| formula | system | theory | remark | change in initial-state C 1s binding energy caused by the defect at one atom 3.5 Å from its centre [eV] |
|---|---|---|---|---|
| 4H-SiC with SiO2 films on its polar faces | Si vacancy (charge +1; spin moment 1 μB; 5.8 Å into the 4H-SiC from the interface at the Si face (0001) of 4H-SiC; nearest its centre are C at 0.5 Å, C at 1.6 Å and C at 1.7 Å) in a stack | PBEsol on HSE06 geometries | atoms' shifts narrowly missed their lab check; one small model of the interface; atoms move off their sites | 0.64 |